{"formula": "Mn at the Σ17 (410)[001] symmetric tilt grain boundary in fcc Cu", "case": "substitutional solute on the Cu site, 3.79 atoms nm⁻²", "xc": "LDA + Landauer transport", "remark": "the same calculation in r2SCAN missed its lab check on pure metals' clean boundaries; the functionals differ widely on the added resistance; what a magnetic solute adds depends strongly on the functional; may not be converged", "RA of the spin-up channel alone [fΩ m²]": 0.294, "RA_↓ [fΩ m²]": 0.497}
{"formula": "CsCl-type YAg", "case": "r2SCAN-relaxed structure", "xc": "r2SCAN + Boltzmann transport with a constant mean free path", "remark": "not checked against measurements", "relative resistivity change in a transverse magnetic field (orbital effect, averaged over three axes, B times mean free path of 100 T nm) [%]": 0.56, "relative resistivity change in a transverse magnetic field (orbital effect, averaged over three axes, B times mean free path of 1000 T nm) [%]": 19, "ordinary (orbital) longitudinal magnetoresistance averaged over three axes at a field–mean-free-path product of 100 T nm [%]": 0.17, "ordinary (orbital) longitudinal magnetoresistance averaged over three axes at a field–mean-free-path product of 1000 T nm [%]": 3.6}
{"formula": "cubic diamond (C)", "case": "substitutional Ce impurity, neutral, defect concentration 1 × 10²⁰ cm⁻³", "xc": "r2SCAN + T-matrix and Boltzmann transport", "remark": "this method missed its lab check", "loss of lattice thermal conductivity (LTC) at room temperature [%]": 84, "Δ(1/κ) at room temperature [m K/kW]": 2.2}
{"formula": "α-Si3N4", "case": "S substituting for N, 6c Wyckoff site, 3 Si neighbors, mean distance 1.73 Å", "xc": "HSE06 hybrid DFT", "distance between S and its nearest neighbor Si in the +1 charge state [Å]": 2.11, "distance of the S atom from the lattice site, charge +1 [Å]": 0.50, "distance between S and its nearest neighbor Si in the -1 charge state [Å]": 2.07, "distance of the S atom from the lattice site, charge -1 [Å]": 0.37, "distance between S and its nearest neighbor Si in the -3 charge state [Å]": 2.23, "distance of the S atom from the lattice site, charge -3 [Å]": 1.94}
{"formula": "(323) twin boundary in θ-CuAl2", "xc": "r2SCAN + Landauer transport", "remark": "this method missed its lab check on pure metals' clean boundaries; may include another fault beside the boundary", "areal resistance [fΩ m²]": 1.15, "average electron reflection coefficient [%]": 52.7, "areal Landauer conductance [×10¹⁵ S/m²]": 0.4591}
{"formula": "initially bare α-MoO3(010) slab carrying 7.0 adsorbed HF per nm²", "case": "removal of one surface atom as H2O(g), cell area 1.29 nm²", "xc": "HSE06//r2SCAN+rVV10", "remark": "not checked against measurements; a rebuilt layer, which a real surface needn't reach; an upper bound; the slab may be too thin", "minimum removal energy over the sites sampled, any ligands coming from the surface [eV]": 0.60}
{"formula": "TiN", "sg": "Fm-3m", "case": "F trapped at a vacancy of N, F next to 6 Ti and 12 N", "xc": "r2SCAN meta-GGA", "remark": "not checked against measurements", "interstitial F–vacancy binding energy without zero-point correction (positive = attractive) [eV]": 5.67, "interstitial F–vacancy binding energy including zero-point energy (positive = attractive) [eV]": 5.73}
{"formula": "gas-phase reaction Ti(NEtMe)(OMe)3 → Ti(NHMe)(OMe)3 + C2H4", "xc": "transition-state theory on r2SCAN-D4//PBE0-D3(BJ)", "remark": "not checked against measurements", "log10(k∞/s⁻¹) at 200 °C": -16.1, "log10(k∞/s⁻¹) at 300 °C": -10.9, "log10(k∞/s⁻¹) at 400 °C": -7.3}
{"formula": "Ti(N(CH3)2)4 on Al-terminated Al3Ti(110)", "xc": "optB88-vdW//rev-vdW-DF2", "remark": "the same calculation in rev-vdW-DF2 missed its lab check on binding energies", "harmonic Gibbs free energy of adsorption at 10 Pa and 200 °C [eV]": 0.27, "harmonic Gibbs free energy of adsorption at 10 Pa and 300 °C [eV]": 0.66, "harmonic Gibbs free energy of adsorption at 10 Pa and 400 °C [eV]": 1.04}
{"formula": "HfSi (101) surface", "sg": "Pnma", "case": "outer planes as cut: Si/Si/HfSi/Hf at depths of 0.0/0.8/1.2/2.3 Å, axes: 6.9 × 3.8 × 5.2 Å", "xc": "rev-vdW-DF2", "remark": "not checked against measurements", "surface formation energy (at mid-range chemical potentials) [J m⁻²]": 2.18, "surface formation energy (Si-poor limit) [J m⁻²]": 2.38, "surface formation energy (Si-rich limit) [J m⁻²]": 1.99}
{"formula": "a-InGaZnO (In:Ga:Zn = 2:2:1)", "case": "Ga atom (bonded to 4 O; 3.42 Å from the defect) at interstitial H (charge +1; as a hydroxyl; nearest metals Zn at 2.4 Å, In at 2.4 Å, Zn at 2.6 Å, Ga at 2.7 Å and Zn at 2.9 Å)", "xc": "LAK on r2SCAN geometries", "remark": "such values missed their lab check; a learned potential made the glass", "C_Q(⁷¹Ga) [MHz]": 31.3}
{"formula": "amorphous HfO2 on amorphous Al2O3", "case": "Hf atom (bonded to 5 O at 1.99 to 2.12 Å; 2.4 Å from the defect's centre; 0.4 Å into the amorphous HfO2 from the interface) at an O vacancy (charge 0; 1.9 Å into the amorphous Al2O3 from the interface) in a stack", "xc": "r2SCAN ΔSCF on HSE06 geometries", "remark": "atoms' shifts narrowly missed their lab check; one small model of the interface; the frozen core made Hf's shifts 21% too large in test molecules", "ΔE_B(Hf 4f) relative to the same atom in the defect-free system [eV]": -0.40}